Simulation summary

HfO2 (space group Pca21), Ti on Hf's site next to interstitial H, in its lowest form at each charge; DFT-r2SCAN (remark: the supercell may bias an open shell's anisotropy; not checked against measurements); dE_f/dε_∥ ((001) biaxial strain, tension positive, charge state -2, E$_{F}$ = E$_{VBM}$): -11 meV/%; strain coefficient of the formation energy for uniaxial stress along [100], tension positive, charge state q = -2, E$_{F}$ = VBM: 55 meV/%